Simulation summary

## Cd3F8Sr in No. 221
DFT-PBEsol results
cell volume per atom: 13.8 Å^3/atom

## SnVS2Se2 in P-6m2
optB88-vdW results
density of states N(E) averaged over approximately EF ± 0.2 eV: 0.593 states/eV per atom

## AuInO2 in P63/mmc, +2.4% uniaxial strain along [11-20], other dimensions held
DFT-PBEsol results
strain energy Es: 4.128 meV atom⁻¹
σ (uniaxial, tension positive): 3.848 GPa

## AlN3ScY in No. 156, in the unit cell of YScGaN3
DFT-r2SCAN results
elastic constant C33: 410.1 GPa
elastic constant C44: 114.3 GPa
ν_VRH: 0.264
longitudinal sound speed in the polycrystalline material: 8.114 km/s
polycrystalline transverse sound velocity: 4.593 km/s
θD^el: 667.9 K